{"formula": "trigonal WMoTe4", "sg": "P-3m1, no. 164", "case": "ε = +2% along [0001], all other strain components zero", "xc": "rev-vdW-DF2", "strain energy [meV per atom]": 1.169, "longitudinal stress in uniaxial tension (+) or compression (−) [GPa]": 0.780}
{"formula": "Sn4S5Se3", "sg": "P3m1", "case": "-1.5% biaxial strain in the (0001) plane", "xc": "DFT-LDA", "strain energy [meV per atom]": 4.926, "mean in-plane stress σ∥ (positive = tensile) [GPa]": -2.329}
{"formula": "tetragonal Fe2CoPd", "sg": "P4/mmm, no. 123", "case": "ε = -3.6% along [001], all other strain components zero", "xc": "EAM (force field)", "strain energy [meV per atom]": 7.404, "longitudinal stress in uniaxial tension (+) or compression (−) [GPa]": -5.237}
{"formula": "ZrTiN2", "sg": "R-3m", "case": "-1% biaxial strain in the (0001) plane", "xc": "CHGNet 0.3.0 (machine-learned potential)", "strain energy [meV per atom]": 1.369, "mean in-plane stress σ∥ (positive = tensile) [GPa]": -2.082}
{"formula": "zinc-blende ZnS", "sg": "F-43m, no. 216", "case": "under +1.5% shear between [110] and [001]", "xc": "WC", "strain energy [meV per atom]": 0.524, "shear stress σs [GPa]": 0.595}
{"formula": "rutile GeO2", "sg": "P42/mnm", "case": "+2% biaxial strain in the (100) plane", "xc": "DFT (PBE)", "strain energy [meV per atom]": 8.518, "mean in-plane stress σ∥ (positive = tensile) [GPa]": 7.258}
{"formula": "rock-salt NaCl", "sg": "Fm-3m", "case": "-1.5% uniaxial strain along [111]", "xc": "PET-OMat-S (machine-learned potential)", "strain energy [meV per atom]": 0.519, "longitudinal stress in uniaxial tension (+) or compression (−) [GPa]": -0.480}
{"formula": "monoclinic Mg2GeSiO6", "sg": "Cc, no. 9", "case": "+2.4% (010) biaxial strain, out-of-plane dimension fixed", "xc": "DFT (PBEsol)", "strain energy [meV per atom]": 9.915, "mean in-plane stress σ∥ (positive = tensile) [GPa]": 6.302}
{"formula": "rhombohedral MgCdHf2O6", "sg": "R3, no. 146", "case": "under +1.12% shear between [0001] and [11-20]", "xc": "DFT (PBEsol)", "strain energy [meV per atom]": 0.238, "shear stress σs [GPa]": 0.564}
{"formula": "ScSbSeTe2", "case": "sheet, -0.5% uniaxial strain along a shortest lattice vector", "xc": "PET-MAD-S 1.6+D3(BJ) (machine-learned potential)", "strain energy [meV per atom]": 0.124, "uniaxial stress as force per unit width (positive for tension) [N/m]": -0.308}
{"formula": "tetragonal BaSrTi2O6", "sg": "P4/mmm, no. 123", "case": "+1.5% (001) biaxial strain, out-of-plane dimension fixed", "xc": "PET-OMat-S (machine-learned potential)", "strain energy [meV per atom]": 6.636, "mean in-plane stress σ∥ (positive = tensile) [GPa]": 5.355}
{"formula": "monoclinic W2S3Se", "sg": "Cm, no. 8", "case": "ε_biax = -2% in the (100) plane", "xc": "DFT-LDA", "remark": "doubtful: it includes the strain energy of another functional's geometry", "strain energy [meV per atom]": 3.766}